## SrZn$_3$O$_4$ in Cmc2$_1$, (150) surface
band alignment in G0W0 (on r²SCAN's bands) results
G0W0 ionization potential of the most stable surface: 6.27 eV
G0W0 electron affinity: 2.79 eV

## LiZn$_8$GaSe$_2$S$_8$ in P2/m, (001) surface
band alignment in G0W0 (on r²SCAN's bands) results
G0W0 ionization potential of the most stable surface: 7.32 eV
G0W0 electron affinity: 4.33 eV